DFT results

WC run on cubic Al4 As3 P1 [P4̄3m], neutral Al_P, 64-atom cell, chemical potentials of the pure elements (remark: doubtful: it includes the strain energy of another functional's geometry) finished: E_form = 4.2 eV
GGA-PBEsol run on tetragonal Ni1 Pt1 Si1 [I4̄m2] (remark: without LO-TO splitting) finished: top zone-centre optical mode = 373 cm-1
GGA-PBEsol run on hexagonal C1 Hf3 N2 [P6₃22] finished: bulk modulus B = 271 GPa
PET-MAD-S 1.6 (machine-learned potential) run on Cs2NF [Imm2] finished: min. optical phonon freq. at Γ (imag. as negative) = -178.8 cm-1
r2SCAN+rVV10 run on Zr10AlGaSn6 [P-31m] finished: electronic density of states near the Fermi level (within about 0.4 eV) = 0.569 states/eV per atom
LDA run on rhombohedral Bi2 Mg1 O6 Ti1 [R3], neutral V_Bi (site 1 of 2), supercell of 30 atoms (remark: doubtful: the moment doesn't fit the electron count, so bands are partly filled on this k-mesh) finished: net spin magnetisation per cell = 0.726 μ_B, largest local magnetic moment (spin contribution) = 0.102 μ_B
GGA-PBEsol run on hexagonal Cs1 Lu1 S2 [P6₃/mmc] finished: calculated energy band gap = 2.0 eV
PBEsol0 run on trigonal Al1 N2 Sc1 [P3m1], neutral V_Sc, supercell of 36 atoms finished: calculated largest energy gap near the Fermi level = 2.325 eV, calculated HOMO-LUMO gap = 1.655 eV, net spin magnetisation per cell = 3 μ_B, largest local magnetic moment (spin contribution) = 0.558 μ_B
r²SCAN run on rock salt MgSe finished: calculated energy band gap = 2.4 eV [experiment: MgSe (zincblende, F-43m): band gap = 4.0 eV]
optB88-vdW run on D0a NbNi₃, Mo_Nb, on 1 of 8 sublattice sites (remark: doubtful: it includes the strain energy of another functional's geometry) finished: substitution energy = 0.8 eV
r²SCAN run on zinc blende SnC, Bi_Sn, on 1 of 16 sublattice sites finished: unit-cell edge length a = 5.082 Å, mean dopant–neighbour distance over the 4 closest atoms = 2.352 Å, lattice volume change on a per-atom basis = 1.842 %
r2SCAN+D3(BJ) run on hexagonal In1 P3 Sb2 (112̄0) surface [P6̄m2], thickness t = 9.2 Å finished: electronic density of states near the Fermi level (within about 0.2 eV) = 0.285 states/eV per atom
GGA-PBEsol run on monoclinic Cd4 O8 Si1 Sn1 [C2/m] finished: density = 6.624 g cm⁻³, average nearest-neighbour interatomic distance = 1.975 Å, unit-cell edge length a = 11.18 Å, unit-cell parameter b = 6.269 Å, c = 6.183 Å, lattice angle β of the conventional cell = 123.1 °
HSE06@PBE run on beta-PtI2 [P21/c], (001) surface, 10.2 Å film finished: electron affinity (EA) = 5.2 eV
GGA-PBE run on rhombohedral Ge1 Si3 (112̄0) surface [R3m], hydrogen-terminated film, 5.8 Å thick finished: E_vac − E_VBM = 4.8 eV
LDA run on TaNbC2 [P4/mmm], neutral C vacancy (next to 2 Nb and 4 Ta), 32-atom cell, from the pure elements finished: E_form = 0.6 eV
r²SCAN run on tetragonal Al1 Ni1 Ru1 Ti1 (110) surface [P4mm], thickness t = 8.6 Å finished: WF = 4.6 eV
GGA-PBE run on monoclinic In1 N2 Sc1 (100) surface [C2/m], thickness t = 14.5 Å (remark: doubtful: it includes the strain energy of another functional's geometry) finished: surface energy γ = 1.9 J m-2
LDA run on HfSnO4 [P21/m] finished: unit-cell edge length a = 5.835 Å, unit-cell parameter b = 3.419 Å, c = 7.121 Å, density = 9.018 g cm⁻³, average nearest-neighbour interatomic distance = 2.034 Å, lattice angle β of the conventional cell = 110.6 °
r²SCAN run on trigonal Mo1 N2 Ti1 [P3m1], neutral V_Mo (site 1 of 2), supercell of 32 atoms finished: electronic density of states near the Fermi level (within about 0.4 eV) = 0.434 states/eV per atom
WC run on trigonal K3 Na1 O6 Te2 [P3̄] finished: volume = 18 Å3/atom
r²SCAN run on trigonal S1 Se1 Ti1 [P3m1], Sb_Se (site 2 of 3), 16.7% Sb-doped finished: electronic density of states near the Fermi level (within about 0.4 eV) = 0.270 states/eV per atom
vdW-DF run on rhombohedral C1 N1 Ti2 (112̄0) surface [R3̄m], thickness t = 4.5 Å (remark: doubtful: it includes the strain energy of another functional's geometry) finished: surface energy γ = 3.3 J m-2
GGA-PBE run on cubic Mn1 Rh1 (110) surface [Pm3̄m], thickness t = 12.7 Å finished: calculated energy band gap = 0.0 eV
GGA-PBEsol run on monoclinic H2 Mo1 Ti2 W1 [Cm] finished: electronic density of states near the Fermi level (within about 0.4 eV) = 0.617 states/eV per atom
PW91 run on monoclinic Ir6 Ru1 [C2/m], neutral V_Ir (next to 10 Ir and 2 Ru), 28-atom host supercell, Ru-rich regime (remark: doubtful: it includes the strain energy of another functional's geometry) finished: E_form = 1.8 eV
GGA-PBE run on hexagonal Hf1 S2 Te2 W1 [P6̄m2] finished: electronic density of states near the Fermi level (within about 0.4 eV) = 0.466 states/eV per atom
GGA-PBEsol run on monoclinic In3 N6 Sc2 Y1 [C2/m] (remark: doubtful: the gap is so narrow that the bands may be inverted) finished: harmonic average of the effective mass of holes over crystal directions = 0.533 m_e
GFN1-xTB (tight binding) run on tetragonal Ge [P4₃2₁2], neutral Cuᵢ, supercell of 24 atoms finished: calculated largest energy gap near the Fermi level = 0.405 eV, calculated HOMO-LUMO gap = 0.000 eV
r2SCAN+D3(BJ) run on hexagonal In1 Te1 [P6₃/mmc] finished: electron effective mass m* = 0.28 m_e [experiment: In1 Te1 (tetragonal, I4/mcm): electron mass = 0.09 m_e]
rSCAN run on ThCr2Si2-type BaRh2As2 [I4/mmm] finished: electronic density of states near the Fermi level (within about 0.4 eV) = 0.639 states/eV per atom
LDA run on rhombohedral Bi (112̄0) surface [R3̄m], thickness t = 9.2 Å finished: WF = 4.1 eV [experiment: Bi (rhombohedral, R-3m): work function = 4.4 eV (photoelectric)]